Q: What does ωB97M-V/SMD//B3LYP-D4 with 12 explicit outer waters give for [MoOF(OH)3]⁻ + H2O = [MoOF(OH)4]²⁻ + H⁺ (aqueous) (remark: this method missed its lab check; the method's mean absolute error on like measurements is 1.6 log units)?
A: The pKa at 25 °C is 8.2 and the standard Gibbs energy of reaction at 25 °C is 46.7 kJ/mol.

Task: estimate the ωB97M-V//ωB97X-D3(BJ) result for the gas-phase dissociation MoO2(NMe2)⁺ → MoO2⁺ + NMe2 (remark: not checked against measurements).
Answer: dissociation energy at 0 K 4.36 eV

Task: estimate the r2SCAN+rVV10//rev-vdW-DF2 result for SiCl2I on Si-terminated C54-TiSi2(111) (remark: the same calculation in rev-vdW-DF2 missed its lab check).
Answer: formation energy (against HCl(g), SiH4(g), HI(g) and H2(g)) -3.31 eV

Task: estimate the r2SCAN+rVV10 result for the reaction P=O + HF → P(F)-OH of one molecule with one P=O bond in Si28B6P4O75 model of BPSG with three B and two P for every 14 Si (at one 1.45 Å bond picked as typical, with the attacked P bonded to O at 1.45, O at 1.57, O at 1.57 and O at 1.58 Å, and the double bond's O to P at 1.45 Å, the 1st of 2 such) (remark: this method missed its lab check on reaction energies; the glass is a bond-switching model).
Answer: reaction energy (from the free gas and the empty glass, negative if favourable) -0.23 eV